Calculated properties

Crystal; System; Theory; Remark; Site-averaged indium effective coordination number; Average In bond length [Å]; avg. In partial charge (Bader) [e]; Shortest In–In distance [Å]; Minimum In–oxygen vacancy separation [Å]; Average change in the vectors between bonded atoms far from any dopant [Å]
free-standing (101) slab of tetragonal (P42/nmc) HfO2 with 6 cation layers; indexed on a 3.6 × 3.6 × 5.2 Å cell, bare, doped with 2 In for Hf and 1 O vacancy per 45 Å² cell, dopants in the second cation layer; r2SCAN+rVV10; "not checked against measurements; the doped film is only metastable"; 6.45; 2.226; 2.01; 3.51; 4.06; 0.02